compound & theory & result \\
\hline
adsorbed SiF₃CH₃ on the Ni-terminated (100) surface of δ-Ni₂Si (axis convention b < a < c) & rev-vdW-DF2 & ΔZPVE on adsorption 0.01 eV; Bader charge on the adsorbate (net) -0.05 e; ΔΦ (after minus before adsorption) at one adsorbate per 1.05 nm² -0.33 eV; ω_max of the adsorbate (harmonic) 3034 cm-1 \\
Si-terminated HfSi(210) (lattice constants b < c < a) with adsorbed HCHO & rev-vdW-DF2 & ΔZPVE on adsorption 0.06 eV; Bader charge on the adsorbate (net) -1.13 e; ΔΦ (after minus before adsorption) at one adsorbate per 1.07 nm² 0.06 eV; ω_max of the adsorbate (harmonic) 2910 cm-1 \\